Formula & Space group & Method & Remark & Result \\
\hline
MgCdGa$_4$O$_8$ & #216 & PET-MAD-S 1.6 (machine-learned potential) & - & volume 10.9 Å³/atom \\
cubic Ti$_3$Sb & - & PET-OMat-S (machine-learned potential) & - & formation energy -0.38 eV/atom \\
CaCuGeH & #129 & SCAN & doubtful: it includes the strain energy of another functional's geometry & formation energy -0.46 eV/atom \\
Ti$_6$RhNi & #200 & r2SCAN+rVV10 & - & formation energy -0.31 eV/atom \\